DFT results

β-gallium(III) oxide, V<sub>Ga</sub>–Al<sub>Ga</sub> complex, charge -1, spin 1, on the Ga site with 4 O at a mean 1.84 Å and the Ga site with 4 O at a mean 1.84 Å, about C2h symmetry, nucleus: Ga with 6 O at 1.92 to 2.11 Å, 3.46 Å from the atom with the most spin, mean of 2 alike; r2SCAN on HSE06 geometries; quadrupole coupling eQVzz/h of ⁶⁹Ga: 12.7 MHz; net spin on the atom (in its Voronoi cell): -0.001 electrons
non-crystalline Si<sub>3</sub>N<sub>4</sub>, one Kr atom, lowest-energy solute site in one amorphous cell, centred 2.68 Å from the nearest atom of the solute-free host, minimum solute–host separation r(Kr–Si) = 2.77 Å; r2SCAN+rVV10 (remark: not checked against measurements; a learned potential made the glass); solution energy (from the free gas, negative if bound): 1.63 eV; zero-point correction to the solution energy: 0.03 eV
a free-standing (001) film of 6 cation layers cut from monoclinic (P21/c) Hf0.5Zr0.5O2, Hf and Zr in alternate planes, 2×1 cell, bare; HSE06 on r2SCAN+rVV10 geometries (remark: not checked against measurements; the k-mesh can miss a band edge); ionisation energy (face with the higher vacuum level): 8.57 eV; ionisation energy (face with the lower vacuum level): 8.04 eV; electron affinity (face with the higher vacuum level): 3.39 eV; electron affinity (face with the lower vacuum level): 2.86 eV; calculated band gap (counting any surface states): 5.18 eV
monoclinic zirconium dioxide, As<sub>Zr</sub>, charge 0, spin 1/2, about C1 symmetry, nucleus: O with 3 Zr at 2.09 to 2.21 Å, 2.51 Å from the atom with the most spin; DFT-HSE06 (remark: this charge is never the stable one); isotropic ¹⁷O hyperfine coupling a: -20.1 MHz; axial ¹⁷O hyperfine coupling b (A∥ = a + 2b): -6.54 MHz; quadrupole coupling eQVzz/h of ¹⁷O: -1.47 MHz; field-gradient asymmetry η: 0.08; net spin on the atom (in its Voronoi cell): 0.044 electrons; net s spin on the atom (in its PAW sphere): 0.003 electrons
intermediate 2 of the GeH<sub>3</sub>-SnH<sub>3</sub> + HF<sub>2</sub>⁻ reaction in water (Ge–Sn scission, cluster model of GeSn), 3 further explicit waters, etchant at 1 mol/L, direct path with no adduct; at this point: with the bond broken and a new group on the center; B3LYP-D4/C-PCM; Ge-Sn distance (bond to the leaving group): 6.063 Å
clean TiN(100), reaction MoF6 → MoF5* + F* (dissociative adsorption), in-plane supercell area 1.16 nm²; transition-state theory on rev-vdW-DF2//r2SCAN+rVV10 (remark: r2SCAN+rVV10 missed its lab check on barriers; a higher saddle may lie on the way; a structure isn't fully relaxed; its electronic state is in doubt; the path was followed in a higher electronic state); log10 of the rate constant of crossing the barrier in s⁻¹ (from the adsorbed state, 100 °C): 7.1; log10 of the rate constant of crossing the barrier in s⁻¹ (from the adsorbed state, 200 °C): 8.1; log10 of the rate constant of crossing the barrier in s⁻¹ (from the adsorbed state, 300 °C): 8.8; log10 of the rate constant of crossing the barrier in s⁻¹ (from the adsorbed state, 400 °C): 9.3
rs-MgO, coherently strained (111) film, biaxial ε<sub>∥</sub> = -2%, R-3m symmetry, referred to pseudocubic axes with c ≥ b ≥ a; DFT-PBEsol (remark: the same calculation in r2SCAN+rVV10 missed its lab check; r2SCAN+rVV10 missed a lab check of how strain shifts anatase's soft mode); soft-mode frequency along a: 421 cm-1; soft-mode frequency along b: 421 cm-1; soft-mode frequency along c: 421 cm-1; soft-mode share of the ionic permittivity along a: 0.67; soft-mode share of the ionic permittivity along b: 0.67; soft-mode share of the ionic permittivity along c: 0.67
NH2 adsorbed on Si(111), with one Cl on each top Si atom, coverage 0.87 per nm², intact; r2SCAN+rVV10 (remark: distant slab atoms move, so it may depend on the cell's size; at best metastable, as a reacted form is lower in r2SCAN+rVV10); shortest bond from adsorbate N to surface Si: 1.78 Å; shortest hydrogen bond (N-H···Cl, from the adsorbate's H to the acceptor): 2.32 Å; largest change in N-H bond length on adsorption: 0.002 Å
O vacancy near the interface of SiO<sub>2</sub> on 4H-SiC, polar (0001)/(000-1) faces, 3.8 Å into the amorphous SiO2 from interface 2, the C face, (000-1), of 4H-SiC against SiO2, at a site bonded to 2 Si, Fermi level at the VBM of 4H-SiC, against O2 molecules; HISS (remark: one site in one model; not checked against measurements); formation energy (charge +2): 3.31 eV; formation energy (charge +1): 5.71 eV; formation energy (charge 0): 7.01 eV
wurtzite CdS [P63mc], interstitial Al, with the pure elements as reservoirs; DFT-HSE06 (remark: a lower state may be missing; the guest may have taken a host atom's site; not checked against measurements); formation energy with Fermi level in mid gap: 0.19 eV; most stable charge with Fermi level in mid gap: 3 e; formation energy with Fermi level at valence band top (charge +3): -3.15 eV; formation energy with Fermi level at valence band top (charge +2): -1.57 eV; formation energy with Fermi level at valence band top (charge +1): 0.22 eV
isolated Rh adatom at an Cu-alloyed A-type step edge on Rh(111) (Cu in alternate edge sites); r2SCAN+rVV10 (remark: the slab's magnetism may be an artefact; the added element's arrangement is assumed); energy at the step's foot relative to the terrace: -1.056 eV
Al(acac)(CH₃)₂ adsorbate on the (110) facet of molybdenum, acac: acetylacetonate; optB88-vdW//rev-vdW-DF2 (remark: the same calculation in rev-vdW-DF2 missed its lab check on binding energies; some starts fell apart, so it may be short-lived); harmonic free energy of adsorption at 10 Pa (200 °C): -1.36 eV; harmonic free energy of adsorption at 10 Pa (300 °C): -1.02 eV; harmonic free energy of adsorption at 10 Pa (400 °C): -0.69 eV
amorphous SiO<sub>2</sub> with a methylated surface, used as a model of SiOCH, having 2.8 Si-CH<sub>3</sub> and 1.4 OH per square nanometer, reaction O-H* + HBpin → O-B(pin)* + H2 (HBpin = pinacolborane), in-plane cell area 1.45 nm²; ωB97M-V//r2SCAN+rVV10 (remark: r2SCAN+rVV10 missed its lab check on barriers; one patch of a glass that a learned potential made; the slab may have a lower form); activation barrier (from the adsorbed state): 1.87 eV; transition-state energy (relative to the separated reactants): 1.04 eV
monoclinic (P21/c) ZrO2 with Nd on 18.8% of the cation sites and compensating vacancies on 4.69% of the O sites, stress-free, one quasi-random Zr26Nd6O61 cell; r2SCAN+rVV10; mean Bader charge of Nd: 2.20 e; mean Bader charge of Zr: 2.67 e; mean Bader charge of O: -1.35 e
the reaction SiClF* → SiCl* + F* on Si-terminated C49-TiSi2(021) (axes a < c < b); harmonic transition-state theory on RPBE//rev-vdW-DF2; log10 of the forward rate constant in s⁻¹ (200 °C): 3.6; log10 of the forward rate constant in s⁻¹ (300 °C): 5.2; log10 of the forward rate constant in s⁻¹ (400 °C): 6.3; log10 of the backward rate constant in s⁻¹ (300 °C, per site at unit coverages): 4.3
entrance-channel complex of the gas-phase Si(OCH<sub>3</sub>)<sub>3</sub>(CH<sub>2</sub>CH<sub>2</sub>CH<sub>3</sub>) + HOSiH<sub>2</sub>OSiH<sub>2</sub>OH → Si(OCH<sub>3</sub>)<sub>2</sub>(CH<sub>2</sub>CH<sub>2</sub>CH<sub>3</sub>)(OSiH<sub>2</sub>OSiH<sub>2</sub>OH) + CH<sub>3</sub>OH reaction, singlet; second reactant: a molecular model of a pair of neighbouring silanols; surface modeled: silica; ωB97X-D3(BJ); Si-O distance (bond that the reaction breaks): 1.66 Å; Si-O Mayer bond order (bond that the reaction breaks): 1.06; H-O distance (bond that the reaction breaks): 0.98 Å; H-O Mayer bond order (bond that the reaction breaks): 0.91; Si-O distance (bond that the reaction forms): 3.83 Å; Si-O Mayer bond order (bond that the reaction forms): 0.00
gaseous GeMe3(NCO), name: (isocyanato)trimethylgermane; ωB97M-V//ωB97X-D3(BJ); N 2p share of the orbital emptied by vertical ionization: 40 %; C 2p share of the orbital emptied by vertical ionization: 28 %; O 2p share of the orbital emptied by vertical ionization: 23 %; root-mean-square radius of the orbital emptied by vertical ionization: 2.1 Å
dinickel silicide (Ni<sub>2</sub>Si) [Pnma], Al<sub>Si</sub>; RPBE (remark: not checked against measurements); formation energy relative to that of Al's most stable site (extreme Ni-rich limit, where a native defect costs no energy): 0.00 eV; formation energy relative to that of Al's most stable site (extreme Si-rich limit, where a native defect costs no energy): 0.80 eV; formation energy relative to that of Al's most stable site (chemical potentials midway between their two extremes): 0.00 eV
gaseous InOBr, name: bromooxoindium; binary-encounter-Bethe (BEB) theory on Hartree-Fock orbitals with an ωB97M-V threshold (remark: not checked against measurements); electron-impact ionization rate coefficient (Maxwellian electrons, kT = 2 eV): 3.4e-16 m³/s; electron-impact ionization rate coefficient (Maxwellian electrons, kT = 3 eV): 2.5e-15 m³/s; electron-impact ionization rate coefficient (Maxwellian electrons, kT = 5 eV): 1.5e-14 m³/s; electron-impact ionization rate coefficient (Maxwellian electrons, kT = 10 eV): 7.2e-14 m³/s
a shorted capacitor of tetragonal (P4mm) BaTiO3 (001) between Pt(001) electrodes, 17 cation planes thick, ending in BaO, fcc Pt strained to fit the film, abrupt single-domain model; PBEsol on r2SCAN+rVV10 geometries (remark: not checked against measurements); out-of-plane electric field in the film (negative if it opposes the polarization): 1.2 MV/cm
H_i in a-In-Ga-Zn-O (In:Ga:Zn = 5:1:6), mean over sites, Fermi level at the conduction band minimum, against ½H<sub>2</sub>; DFT-HSE06 (remark: a learned potential made the glass; not checked against measurements; some of its traps are shallow in r2SCAN, and may ionise in a larger cell); formation energy (charge -1): 0.68 eV
gaseous tris(acetylacetonato)indium (In(acac)3), In atom (bonded to 6 O), isolated molecule; RPBE ΔSCF on r2SCAN+rVV10 geometries (remark: its lab check passed, but lacked some of these elements); core-level In 3d5/2 binding-energy shift (relative to In bonded to 3 C in gaseous InMe3): -0.75 eV
a-HfO<sub>2</sub> (6.7 OH/nm²), reaction C3H7Cl2OSi* + H2O → C3H8Cl2OSi + OH* at a full inhibitor layer of trichloro(propyl)silane (bound by Si(nPr)Cl3 + H* → SiC3H7Cl2* + HCl; 2.5 per nm²), surface cell area 1.19 nm², p = 10 Pa; transition-state theory on ωB97M-V//r2SCAN+rVV10 (remark: r2SCAN+rVV10 missed its lab check on layers' densities and losses; one patch of a glass that a learned potential made); Arrhenius activation energy of the reaction from the adsorbed state (250 °C): 1.09 eV; log10 of the rate constant of the reaction from the adsorbed state in s⁻¹ (250 °C): 1.1; log10 of the reverse rate constant in s⁻¹ (250 °C): 10.5; Arrhenius activation energy of desorption of the gaseous product (250 °C): 0.78 eV; log10 of the rate constant of desorption of the gaseous product in s⁻¹ (250 °C): 11.1; log10 of the reaction probability per collision (250 °C): -8.3
wurtzite GaN alloyed with La at 8.33% of the cation sites, (0001) epitaxial film, +2% biaxial strain, alloy modeled by one Ga<sub>44</sub>La<sub>4</sub>N<sub>48</sub> SQS; r2SCAN+rVV10; mean Born effective charge of Ga (perpendicular to c): 2.70 e; mean Born effective charge of Ga (along c): 2.79 e; mean Born effective charge of La (perpendicular to c): 3.84 e; mean Born effective charge of La (along c): 4.02 e; mean Born effective charge of N (perpendicular to c): -2.79 e; mean Born effective charge of N (along c): -2.89 e
the reaction Sc(CH3NC(CH3)NCH2)(Me-amd)2* → Sc(Me-amd)2* + CH3NC(CH3)NCH2* on Al/Sc-terminated Al3Sc(111), Me-amd: N,N'-dimethylacetamidinate; harmonic transition-state theory on rev-vdW-DF2 (remark: this method missed its lab check on barriers; the barrier may be too low, as DFT didn't follow the whole path); log10 of the forward rate constant in s⁻¹ (200 °C): 6.8; log10 of the forward rate constant in s⁻¹ (300 °C): 7.8; log10 of the forward rate constant in s⁻¹ (400 °C): 8.5; log10 of the backward rate constant in s⁻¹ (300 °C, per site at unit coverages): 4.2
reaction SiI2N(C(CH3)(NCH3))(CH3)* → SiIN(C(CH3)(NCH3))(CH3)* + I* on Sc/Si-terminated ScSi(010) (axes c < a < b); optB88-vdW//rev-vdW-DF2 (remark: the same calculation in rev-vdW-DF2 missed its lab check; the program warned about an electronic state; the saddle is mainly another motion than the bond's breaking); activation barrier from the adsorbed reactant: 0.04 eV
CuAu-ordered GaAlAs<sub>2</sub>, Bi<sub>Ga</sub>, chemically ordered alloy; DD-RSH-CAM (remark: spin-orbit coupling matters here, and is left out); transition level above valence band (+2/+1): 0.48 eV; transition level below conduction band (+2/+1): 1.55 eV; transition level above valence band (+1/0): 0.95 eV; transition level below conduction band (+1/0): 1.08 eV
an isolated pair of neutral Hf and W atoms, lowest electronic state found, head-on collision, by centre-of-mass energy; scalar-relativistic PBE0 (remark: not checked against measurements; lacks spin-orbit coupling, which matters here); distance of closest approach (at 1 eV): 1.813 Å; distance of closest approach (at 3 eV): 1.740 Å; distance of closest approach (at 10 eV): 1.594 Å; distance of closest approach (at 30 eV): 1.411 Å; distance of closest approach (at 100 eV): 1.183 Å
amorphous Si4O5N2, one Cl2 molecule, at one cell's lowest site, centred 2.89 Å from the nearest atom of the undisturbed glass, closest contact Cl to O 3.02 Å; r2SCAN+rVV10 (remark: not checked against measurements; a learned potential made the glass; for the intact gas, which may also react with the glass); solution energy (from the free gas, negative if bound): -0.51 eV; zero-point correction to the solution energy: 0.03 eV
gaseous TaH2Cl2⁻, triplet, anion of: dichlorodihydridotantalum; PBE0-D3(BJ)//ωB97X-D3(BJ) (remark: the singlet is spin-contaminated, so the true gap is probably about twice this); electronic energy of the singlet relative to the triplet: 0.28 eV
amorphous mixed oxide of indium, gallium and zinc in the atomic proportions 4:1:1, Ga atom (bonded to 5 O at 1.83 to 2.08 Å), pristine structure from quench run 3; r2SCAN with semicore states (remark: such values missed their lab check; a learned potential made the glass); quadrupole coupling C_Q of ⁷¹Ga: 14.2 MHz
platinum (111) surface with adsorbed CO, slab cell with a surface area of 1.29 nm²; r2SCAN+rVV10//rev-vdW-DF2; mean adsorption energy per adsorbate (negative if bound) (0.8 per nm²): -2.15 eV; mean adsorption energy per adsorbate (negative if bound) (2.3 per nm²): -2.06 eV; mean adsorption energy per adsorbate (negative if bound) (4.7 per nm²): -2.02 eV; mean adsorption energy per adsorbate (negative if bound) (7.0 per nm²): -1.97 eV; mean adsorption energy per adsorbate (negative if bound) (9.3 per nm²): -1.87 eV; mean adsorption energy per adsorbate (negative if bound) (11.7 per nm²): -1.66 eV